CaMg2Bi2 (space group P-3m1) by r2SCAN => density 5.60 g/cm³, cohesive energy 2.72 eV/atom [experiment: density 5.8 g/cm³ (Al2CaSi2 type, direct density measurement)]
Bi7Ta3O18 (space group P1) by r2SCAN => density 9.28 g/cm³, energy above competing phases 3 meV/atom, cohesive energy 5.27 eV/atom [experiment: Bi7Ta3O18 (phase not stated): density 9.395 g/cm³ (from XRD lattice parameters)]
Ag2HgSiTe4 (space group I-42m) by r2SCAN => density 6.27 g/cm³, energy above competing phases 2 meV/atom, cohesive energy 2.63 eV/atom
HfTe3 (space group P21/m) by rev-vdW-DF2 => density 8.10 g/cm³, energy above competing phases -6 meV/atom, states at Fermi level 0.33 per eV per atom